With ωB97M-V//ωB97X-D3(BJ), we obtain for the gas-phase dissociation HfF4(NMe3)⁺ (in loosely held pieces) → HfF3(NMe3)⁺ + F (remark: not checked against measurements) a ΔE of dissociation at 0 K of 3.62 eV. With ωB97M-V//ωB97X-D3(BJ), we obtain for the gas-phase dissociation InCl3(thf)⁺ → InCl2(thf)⁺ + Cl (thf: tetrahydrofuran) (remark: not checked against measurements) a ΔE of dissociation at 0 K of 0.78 eV.